First-principles data

* Na3Cu2SbO6 (C2/m): r2SCAN+SOC m_orb(Cu) for M ∥ [−0.14 1 −0.13] 0.027 Bohr magnetons, m_orb(Cu) for M ∥ [1 0.06 0.85] 0.027 Bohr magnetons
* Pr5Ru2O12 (C2/m): HSE (remark: 4f levels left out) calculated band-gap energy 1.95 eV
* HgTeI (C2/m): r2SCAN+rVV10 per-atom electron population of the occupied I(5p) states 5.5, centroid of the occupied I 5p PDOS (E_VBM = 0) -2.09 eV
* orthorhombic CuGd₂Ni₂ (Immm): r²SCAN color coordinate L* 79, colour parameter a* 1, b* -1, C* (CIELAB color) 1
* RbLiLa2S4 (Cmcm): r2SCAN+rVV10 V/N 27.0 Å^3/atom
* orthorhombic La₇Ni₂S₂ (Imm2): r²SCAN per-atom electron population of the occupied La(5d) states 2.2, La 5d-band center vs. EF (occupied states) -1.65 eV, per-atom electron population of the occupied La(4f) states 0.2, La 4f-band center vs. EF (occupied states) -1.39 eV, per-atom electron population of the occupied Ni(3d) states 8.8, Ni 3d-band center vs. EF (occupied states) -1.95 eV
* monoclinic Rb₃Se₆Th₂Tl (C2/m): r2SCAN+rVV10 E_above_hull 24 meV atom⁻¹, cohesive energy 4.48 eV atom⁻¹, D_calc 5.73 g/cm^3, E_form (SOC) -1.651 eV atom⁻¹
* orthorhombic K₂CrCl₅·H₂O (Pnma): r2SCAN+U main component Vzz of the EFG tensor at H 3.55 ×10²¹ V/m², quadrupole asymmetry parameter for hydrogen 0.14, H NQCC (absolute value) 0.245 MHz, position of the highest-frequency peak in the hydrogen NQR spectrum 0.192 MHz
* Ti4CoPd3 (P4/mmm): r²SCAN net spin moment 0.10 Bohr magnetons per atom
* orthorhombic Ba₃P₂Pd₂ (Immm): r2SCAN+rVV10 single-crystal elastic constant C11 90.8 GPa, single-crystal elastic constant C12 25.6 GPa, single-crystal elastic constant C13 28.2 GPa, single-crystal elastic constant C22 88.0 GPa, single-crystal elastic constant C23 35.7 GPa, single-crystal elastic constant C33 77.6 GPa
* Pd3Pt (P-6m2): r²SCAN calculated band-gap energy 0.00 eV
* MgInSn2 (P4/mmm): r²SCAN density of states at the Fermi level 0.39 per eV per atom